Simulation summary

Formula & Space group & Case & Theory & Remark & Result \\
\hline
Ir2Rh9Pt & P4/mmm & neutral Rh vacancy (site 4 of 4), 48-atom cell, from the pure elements & DFT-r2SCAN & - & defect formation enthalpy ΔH$_{f}$ 1.61 eV \\
rhombohedral AgPdPtB(11$\bar{2}$0) slab & R3m, no. 160 & 6.1 Å thin film & BLYP & doubtful: it includes the strain energy of another functional's geometry & γ$_{surf}$ 0.89 J/m^2 \\
orthorhombic Na$_{3}$B$_{20}$ & Cmmm, no. 65 & neutral missing boron atom (site 4 of 6), supercell size: 46 atoms & DFT-r2SCAN & - & avg. 1NN radial relaxation around the defect (+ outward, − inward) 0.036 angstrom; maximum displacement of a host atom from its unrelaxed position 0.221 angstrom \\
Zn3Ga3Al & R-3 & neutral Zn-on-Ga antisite, 28-atom cell, from the pure elements & r²SCAN+SOC & doubtful: it includes the strain energy of another functional's geometry & defect formation enthalpy ΔH$_{f}$ 0.02 eV \\